Within r2SCAN+rVV10, the (010) facet of monoclinic PbCdOCl2 (space group #14) (t_film = 18.1 Å) is found to have a specific surface energy of 0.4 J m-2.
Within hybrid DFT (HSE06), Eu substituting for Ba in Ba3Au4Al4 (space group I-42m) (1 in 9) is found to have an average DOS within approximately ±0.4 eV of the Fermi level of 0.538 states/eV per atom, a near-EF spin polarization of -6.29 %, a total magnetic moment per cell of 11.07 μ_B and a largest on-site spin moment of 7.090 μ_B.
Within hybrid DFT (HSE06), the (100) surface of Rh4CoNi5 (space group C2/m) (6.4 Å film) is found to have a largest on-site spin moment of 2.408 μ_B.
Within LDA+U, a Pd(Hg) center in hexagonal mercury monoxide (1 of 12 replaced) is found to have a calculated E_gap (HOMO-LUMO) of 0.000 eV.